Computed values

Formula, Functional, Remark, Result
P0.5Zr0.5O1.37N0.59/4H-SiC, DFT (r2SCAN), a learned potential made the glass, insulator density 3.63 g/cm³; insulator's optical permittivity 3.59
Fm-3m TiN (100)/P4/nmm PrOBr (001) junction, r2SCAN+rVV10, this method failed a lab check: work of separation, work of separation 0.438 J/m²